Compound  Symmetry  System  Method  Remark  Result
otherwise H-covered Si(001)-2×1 with rebonded SB steps  -  reaction CH3* + H* → CH4(g) (recombinative desorption) at the two atoms of the upper terrace's last dimer (Si-CH3 and Si-H), 4.73 nm² cell  r2SCAN+rVV10  this method missed its lab check on barriers; a bare dimer is flat rather than buckled in some state  activation barrier 2.85 eV; reverse barrier (from the adsorbed products) 1.13 eV
thermal Ni ALD on Ni(111) (Ni(acac)2 + HCOOH)  -  doses: 10 Pa for 2 s then 100 Pa for 10 s, with 5 s purges, acac: acetylacetonate  a mean-field microkinetic model on optB88-vdW//rev-vdW-DF2 (worse than guessing on published processes)  this model missed its lab check; the model has no sink for the precursor's carbon, so any that stays limits growth  lowest temperature of the ALD window (scanned from 50 to 400 °C) 300 °C
Cl-substituted a-HfO2 that started with 6.7 OH per nm², with 1.7 Cl per nm² replacing OH  -  recoil ejection of Cl from the surface, Cl bonded to 2 Hf atoms of the slab and 2.32 Å lower than the highest atom, initial velocity along the outward normal, 1.19 nm² supercell, T = 0 K  DFT-r2SCAN  a learned potential made the glass  mean length of its Cl-Hf bonds to the surface (before the kick) 2.71 Å; Bader charge of the kicked Cl (before the kick) -0.73 e; mean Bader charge of the Hf bonded to it (before the kick) 2.62 e
Mo3Si  Pm-3n, cubic  Hf diffusion via vacancies, substituting for Mo, as a complex with a vacant Mo site  optB86b-vdW on r2SCAN geometries  not checked against measurements; activation energies built on it missed their lab check  migration barrier (in all three dimensions) 3.47 eV; top of the highest hop in which the guest moves (above the lowest guest-vacancy pair) 3.47 eV
ordered Mg0.5Zn0.5Se  P-4m2, tetragonal  Pd in an interstitial position, ordered alloy, elemental reference states for all atomic chemical potentials  r2SCAN+rVV10 with HSE06 band edges  a lower state may be missing; not checked against measurements  formation energy with Fermi level in mid gap 1.23 eV; most stable charge with Fermi level in mid gap 0.00 e
W2C  P-31m, trigonal  Cl bound to the W vacancy, Cl adjacent to 3 W and 5 C, with off-site displacement of host C  PBEsol on rescaled r2SCAN geometries  not checked against measurements  binding energy of interstitial Cl to the vacancy (positive if they attract, without zero-point energy) 4.01 eV; binding energy of interstitial Cl to the vacancy (positive if they attract, with zero-point energy from r2SCAN) 4.00 eV
amorphous Al3O3N network  -  reaction Al-O + NH3 → Al-NH2 + H-O of one molecule with one Al-O bond, at one 1.98 Å bond picked for a low transition state, with the attacked Al bonded to 4 O and 1 N, and the leaving O to 3 Al at angles of 89° and 138° to the bond, at the transition state  r2SCAN+rVV10  a learned potential made the glass; other bonds change too; the attacked bond doesn't fully break; a higher saddle may lie on the way  distance from the attacked Al to the leaving O 2.40 Å; distance from the attacked Al to the molecule's N 2.34 Å; distance from the molecule's N to the transferred H 1.43 Å; distance from the leaving O to the transferred H 1.07 Å
cubic InP  F-43m, cubic  Si–Cd complex (Si_In–Cd_In), net charge 0 e  DFT-r2SCAN  -  Bader charge of P (one atom 1.3 Å from the defect's centre) -1.03 e; Bader charge of P (mean over 2 atoms 3.1 Å from the defect's centre) -1.02 e; Bader charge of P (mean over 2 atoms 3.3 Å from the defect's centre) -0.81 e; Bader charge of In (mean over 2 atoms 3.5 Å from the defect's centre) 0.82 e; Bader charge of In (mean over 2 atoms 3.6 Å from the defect's centre) 0.82 e; Bader charge of P (one atom 4.2 Å from the defect's centre) -1.03 e
w-AlN  -  Sb replacing N, charge +1, spin 1/2, about C3v symmetry, nucleus: N with 4 Al at 1.87 to 1.92 Å, 3.29 Å from the atom with the most spin, mean of 3 alike  DFT-HSE06  -  principal ¹⁴N hyperfine value (smallest in size) 4.25 MHz; principal ¹⁴N hyperfine value (middle in size) 4.31 MHz; principal ¹⁴N hyperfine value (largest in size) 10.2 MHz; core-polarization part of the isotropic ¹⁴N hyperfine coupling -1.86 MHz
HfSi2  Cmcm, orthorhombic  C49, cell axes c < a < b, shear loading in the (100)[001] system with the other stress components held at zero  DFT-r2SCAN  this method missed its lab check; in r2SCAN an instability sets in before the peak  ideal shear strength (first peak of the true stress) 18.0 GPa; ratio of the ideal strength to the shear modulus 0.140
amorphous oxide of In and Zn in the atomic ratio 1:5  -  Zn atom (bonded to 4 O; 3.89 Å from the defect) at an O vacancy with one H 2.2 Å away (charge -1; as H on metal; the missing O was bonded to 4 Zn; the metals nearest to the vacant site are Zn at 1.6 Å, Zn at 1.6 Å, Zn at 1.9 Å, Zn at 2.3 Å and Zn at 3.4 Å)  LAK on r2SCAN geometries  such values missed their lab check; a learned potential made the glass; it may ionize in a larger cell; metals trap two of the electrons, and in HSE06 such forms are almost never as stable as charge +1  quadrupole coupling C_Q of ⁶⁷Zn 17.8 MHz
zinc-blende GaAs  -  vacancy–Si complex (V_Ga–Si_As), charge -1, spin 1/2, about Cs symmetry, nucleus: Ga with 4 As at 2.45 to 2.48 Å, 6.04 Å from the atom with the most spin, mean of 2 alike  PBEsol on HSE06 geometries  this charge is never the stable one; not a gapped ground state in this method  net spin on the atom (in its Voronoi cell) 0.012 electrons
gaseous Al(iBu)  -  name: isobutylaluminium  binary-encounter-Bethe (BEB) theory on G0W0 levels//ωB97X-D3(BJ)  this method missed its lab check  peak total electron-impact ionization cross section 16.0 Å²
*CHCHCHCC + *O → *CCHCHCC + *OH on Ir(100)  -  -  r2SCAN+rVV10//rev-vdW-DF2  the same calculation in rev-vdW-DF2 missed its lab check; a lower minimum lies just before the saddle  activation barrier from the separately adsorbed reactants 0.53 eV
monoclinic ZrO2  -  Tc replacing Zr, charge +3, atom: O with 1 Tc at 1.79 Å and 2 Zr at 2.31 to 2.36 Å, 1.8 Å from the defect  HSE06 ΔSCF on r2SCAN geometries  such values missed their lab check  core-level O 1s binding-energy shift (relative to the same site in the perfect crystal) 2.09 eV; core-level O 1s binding-energy shift (relative to the mean over O's sites in the perfect crystal) 1.84 eV
Nb monomer at an A step (square microfacet) on Ru(0001)  -  -  RPBE  the same calculation in r2SCAN+rVV10 missed its lab check on barriers  hopping barrier on the upper terrace 0.444 eV; hopping barrier along the step's foot 0.835 eV; barrier for descending the step by a hop, from its upper edge 0.849 eV; Ehrlich-Schwoebel barrier by a hop (descent saddle less terrace saddle) 0.751 eV; barrier for descending the step by exchange, from its upper edge 0.289 eV; Ehrlich-Schwoebel barrier by exchange (descent saddle less terrace saddle) 0.190 eV
GaN(0001) with 0.75 ML Cl (three per four top-layer Ga atoms)  -  one impact of a neutral 25 eV Ar atom, straight down the normal, aimed 1.42 Å off the Cl atom sitting 1.8 Å above the top and 0.16 Å off the Ga atom sitting 0.1 Å below the top, slab at 0 K  r2SCAN molecular dynamics  one trajectory, not a mean  greatest depth of the Ar (below the host's highest atom, negative above it) -1.02 Å; closest approach of the projectile to any Cl atom 1.91 Å; closest approach of the projectile to any Ga atom 1.78 Å; closest approach of the projectile to any N atom 2.08 Å; greatest recoil energy of any of the slab's N atoms 0.94 eV; greatest recoil energy of any of the slab's Ga atoms 3.11 eV
diamond(100)-2×1, clean, symmetric-dimer model  -  C atom (bonded to 2 O and C, and to C of the surface) of intact adsorbed acetic acid, θ = 0.99 nm⁻²  PBEsol ΔSCF on r2SCAN+rVV10 geometries  a lower magnetic state wasn't used; at best metastable, as a reacted form is lower  core-level C 1s binding energy (from the vacuum level of the adsorbate-free surface, calibrated to one measured line) 293.02 eV; core-level C 1s binding-energy shift (relative to the substrate's own line) 1.96 eV
pristine Rh(111)  -  ordered monolayer of the amine C10H6F17N (R-NH2 → RNH2*, R = 1H,1H,2H,2H-perfluorodecyl)  r2SCAN+rVV10 on rev-vdW-DF2 geometries  this kind of calculation missed its lab check  packing density with the lowest energy per molecule (out of 2.3, 2.68 and 3.22) 2.30 molecules/nm²
β-Si3N4(0001) surface bearing 6.0 OH and 6.0 NH per nm², with 2.7 HF per nm² adsorbed  -  lateral cell area of 1.50 nm²  r2SCAN+rVV10  a rebuilt layer, which a real surface needn't reach; the starting surface has a lower form  number of broken back bonds in the cell 10
TiN(111), with a full layer of NH in the places of the next N  -  C atom (in C7H13N2Ti; bonded to 3 H and N; one of 2 alike) of the adsorbed product of the step N-Ti(C5H5)(NMe2)2* + NH3 → N-Ti(C5H5)(NH2)(NMe2)* + HNMe2 (earlier: TiCp(NMe2)3 binds at N-H and loses NMe2 as HNMe2), coverage 1.08 per nm²  r2SCAN on r2SCAN+rVV10 geometries  an idealized termination; the product may have lower forms; the hole is probably overscreened in this small cell  Bader charge of C (with the core hole, counting its charge) -0.77 e; adsorbate's gain of Bader electrons with the core hole (which overstates the charge transfer) 0.58
free-standing brookite TiO2 nanosheet with (111) faces and 4 cation layers  -  reference cell for hkl: 9.2 × 5.4 × 5.1 Å, adsorbate loading per face: 4 HF per 74 Å²  one-shot HSE06 on r2SCAN+rVV10 orbitals and geometries  this method missed its lab check; sensitive to the arrangement of H; the k-mesh can miss a band edge  ionisation energy (from the bulk band edge, mean of both faces) 8.78 eV
diffusion of the interstitial H along the coincidence interface of Al-terminated θ-CuAl2(001) with Ta-terminated WC-type TaN(0001)  -  3:15 coincidence cell, rotation angle 15°, TaN strained by 0.1% and -3.7%  RPBE  the same calculation in r2SCAN missed its lab check; an idealized interface  segregation energy from the same defect in bulk CuAl2 (negative if bound) -0.29 eV
low-density amorphous InGaZnO4 (5.53 g/cm³)  -  Zn atom (neighbours O at 1.91, 1.96, 1.98 and 2.18 Å; nearest metal Ga at 2.78 Å; 3.26 Å from the defect) at an O vacancy (charge +2; the missing O was bonded to 1 In, 1 Ga and 2 Zn; nearest metals Zn at 1.5 Å, Ga at 2.3 Å, In at 2.4 Å, Ga at 3.2 Å and Zn at 3.3 Å)  LAK on r2SCAN geometries  such values missed their lab check; a learned potential made the glass  quadrupole coupling C_Q of ⁶⁷Zn 26.0 MHz; field-gradient asymmetry η 0.23